Computed values

## Co3Ge4 in I4122
DFT (r2SCAN) results
ΔE$_f$: -0.01 eV/atom

## cubic LiLuAu$_2$ in Fm-3m, no. 225
DFT (r2SCAN) results
ΔE$_f$: -0.73 eV/atom

## rhombohedral silver indium sulfide in R-3m, no. 166
DFT (r2SCAN) results
ΔE$_f$: -0.53 eV/atom

## hexagonal CsYO$_2$ in P6$_3$/mmc, no. 194
DFT (r2SCAN) results
ΔE$_f$: -2.88 eV/atom